First-principles data

formula & space group & system & functional & result \\
\hline
In$_{3}$PAs$_{2}$ & P3m1, no. 156 & - & PET-OMAD-S (machine-learned potential) & bulk modulus B 56 GPa \\
HfZr$_{2}$WF$_{12}$ & R$\bar{3}$m, no. 166 & ε_[1$\bar{1}$00] = +0.75%, uniaxial & optB88-vdW & N(E) within ~0.4 eV of E$_{F}$ 0.513 states/eV per atom \\
Pt$_{2}$Pd$_{4}$GeSi$_{2}$ & Amm2, no. 38 & - & DFT (r2SCAN) & N(E) within ~0.2 eV of E$_{F}$ 0.204 states/eV per atom \\
Li$_{2}$HfWO$_{6}$ & R3, no. 146 & shear strain of +4.5% between the [0001] and [1$\bar{1}$00] directions & DFT-PBE & calculated energy band gap 3.08 eV \\